DFT results

According to DFT (PBE), ScFe4P2 (space group P42/mnm) has a magnetic moment per atom of 0.00 μB per atom.
At the r2SCAN meta-GGA level, Cs2PbBi2 (space group Ibam) shows a magnetic moment per atom of 0.00 μB per atom.
At the r²SCAN+U level, chromium arsenate (space group P21/c) shows a magnetic moment per atom of 0.00 μB per atom.
At the DFT (PBE) level, C15 CaNi2 (space group Fd-3m) shows a magnetic moment per atom of 0.00 μB per atom.
At the r2SCAN meta-GGA level, Th3PaAl4 (space group Pm) (remark: the magnetic order is undecided) shows a magnetic moment per atom of 0.00 μB per atom.
According to r2SCAN meta-GGA, Si2O3(OH)2·3H2O (space group P1) has a magnetic moment per atom of 0.00 μB per atom.
According to r2SCAN meta-GGA, LiThF5 (space group P212121) has a magnetic moment per atom of 0.00 μB per atom.
According to r2SCAN meta-GGA, LiCuFe2Se4 (space group P-42m) has a magnetic moment per atom of 0.00 μB per atom.
According to r2SCAN meta-GGA, Li2CdPb (space group R-3m) has a magnetic moment per atom of 0.00 μB per atom.
According to r²SCAN+U, SrCrF4 (space group P4/mmm) has a magnetic moment per atom of 0.00 μB per atom.
According to r²SCAN+U, Cs2NiO3 (space group P-1) has a magnetic moment per atom of 0.67 μB per atom.
At the DFT (PBE) level, NaLuSi2O6 (space group C2/c) shows a magnetic moment per atom of 0.00 μB per atom.